Computed values

Ca3Zn6As3BiP2 in P31m, -0.8% uniaxial strain along [11-20] by HSEsol -> calculated energy gap 1.07 eV
Cd2Pb3Se2Te3 in Cm by revPBE (remark: doubtful: it relaxed to a cell whose proportions differ from the given one's by over 8%) -> calculated minimum direct energy gap 1.455 eV
wurtzite InP by PBE+D4 -> bulk modulus B 65 GPa; vs experimental value: InP (zincblende, F-43m): bulk modulus = 71.1 GPa (single crystal, 300 K, from measured elastic constants, ultrasonic wave velocities)
TaWTi in P3m1 by PET-OMat-S (machine-learned potential) -> volume per atom 17.4 Å³/atom
Te in Pm-3m, +3% [110]/[001] shear strain by GGA-PBE -> E_strained − E_unstrained 0.648 meV per atom, stress in shear 0.176 GPa
Mn-Ir-Au compound Mn6IrAu in P-6m2 by MACE-MPA-0 (machine-learned potential) -> C44 50.00 GPa, ν_VRH -0.024, polycrystalline longitudinal sound velocity 3.376 km/s, isotropic aggregate VS 2.415 km/s, Debye temperature derived from elastic moduli 333.1 K
ordered AlP0.5As0.5 in Ima2 by GGA-PBEsol -> orientationally averaged effective hole mass (harmonic average) 0.294 m_e, total-energy difference E − E(ordered R3m) -0.757 meV per atom
rock-salt NdTe by GGA-PBE -> total magnetic moment per atom 1.88 μB per atom
Sr2RuPbO6 (strontium ruthenium lead oxide) in P4/mmm by LDA (remark: doubtful: the run may have ended in a false, metastable or unconverged electronic or spin state) -> density of electronic states g(E) within roughly 0.2 eV on either side of the Fermi level 0.555 states/eV per atom, maximum spin magnetic moment on a single atom 0.000 Bohr magnetons
In2TeO3 in Pma2 by rVV10 -> calculated energy gap 0.00 eV
SnSiC2 in P3m1, -2% uniaxial strain along [0001] by PET-MAD-S 1.6+D3(BJ) (machine-learned potential) -> E_strained − E_unstrained 6.789 meV per atom, stress along the uniaxial loading direction (positive for tension) -8.425 GPa
Hf-Ta compound HfTa in Cmmm by GGA-PBEsol -> formation enthalpy 0.16 eV atom⁻¹
TiVSi4 (titanium vanadium silicide) in Amm2, (001) in-plane biaxial strain of +2.4% by PET-MAD-S 1.6 (machine-learned potential) -> E_strained − E_unstrained 17.17 meV per atom, mean in-plane normal stress in the tension-positive convention 8.275 GPa
ordered InSe0.5S0.5 in P-3m1, (0001) in-plane biaxial strain of -4.5% by PBE+D3(BJ) (remark: without LO-TO splitting) -> highest Γ-point phonon frequency 302 cm-1
ordered Sn0.25Si0.75C in P3m1, (0001) in-plane biaxial strain of -3% by LAK -> E_strained − E_unstrained 35.91 meV per atom, mean in-plane normal stress in the tension-positive convention -16.94 GPa
ZnAl6SiN8 in Pm, +1.5% (010) biaxial strain, out-of-plane dimension fixed by HSE06@PBE -> calculated minimum direct energy gap 4.904 eV
Ta3SbS10 in Pmm2 by GGA-PBEsol -> density of electronic states g(E) within roughly 0.4 eV on either side of the Fermi level 0.412 states/eV per atom
DyV8As5 (dysprosium vanadium arsenide) in Pmmn by GGA-PBE -> formation enthalpy -0.46 eV atom⁻¹
Mg-Sn-Bi compound MgSnBi2 in R3m by GGA-PBE -> density of electronic states g(E) within roughly 0.2 eV on either side of the Fermi level 0.369 states/eV per atom, mean Fermi speed 6.688 10⁵ m/s
Mn-Co-Ni compound MnCoNi6 in R-3m, pressurized to 16 GPa by LDA -> total magnetic moment per atom 0.83 μB per atom
CaTlAlN2 (calcium thallium aluminum nitride) in Cm by GGA-PBE (remark: doubtful: it includes the strain energy of another functional's geometry) -> formation enthalpy -0.41 eV atom⁻¹
SnCuPF in P4/mmm by GGA-PBEsol -> formation enthalpy -0.68 eV atom⁻¹
NiCu2Al in Cmmm by EAM (force field) (remark: doubtful: it relaxed to a cell whose proportions differ from the given one's by over 8%; without LO-TO splitting) -> highest Γ-point phonon frequency 324 cm-1
MoSi2-type Hf2Cu by GGA-PBEsol -> density of electronic states g(E) within roughly 0.2 eV on either side of the Fermi level 0.498 states/eV per atom, mean Fermi speed 4.097 10⁵ m/s
TiNbAlC (titanium niobium aluminum carbide) in P-6m2, +1.6% (0001) biaxial strain, out-of-plane dimension fixed by r²SCAN -> ⟨dNN⟩ 2.338 Å, shortest center-to-vertex distance in the Nb coordination polyhedron 2.209 Å, longest Nb bond length in the first coordination shell 2.209 Å
ordered Ta0.5Nb0.5N in Pm, (001) in-plane biaxial strain of -1% by GGA-PBE -> longest Ta bond length in the first coordination shell 2.236 Å, strain along the (001) plane normal 0.582 %
Hf-Au compound Hf3Au4 in R-3, in the Th3Au4 lattice by GGA-PBEsol -> calculated energy gap 0.00 eV
Pb7GeO8 in Cm, (001) in-plane biaxial strain of +1% by rev-vdW-DF2 -> E_strained − E_unstrained 0.844 meV per atom, mean in-plane normal stress in the tension-positive convention 0.881 GPa
Sr2MgReS6 (strontium magnesium rhenium sulfide) in Fm-3m, starting from the Fm-3m structure by GGA-PBE -> density of electronic states g(E) within roughly 0.2 eV on either side of the Fermi level 0.668 states/eV per atom
LiMoSe2 (lithium molybdenum selenide) in R-3m by GGA-PBEsol (remark: doubtful: it relaxed to a cell whose proportions differ from the given one's by over 8%) -> formation enthalpy -0.59 eV atom⁻¹
Si5Ge3 in P-43m by GGA-PBEsol -> volume per atom 21.1 Å³/atom
ordered NaMg0.5Hg0.5 in P63/mmc by vdW-DF-cx -> volume per atom 25.2 Å³/atom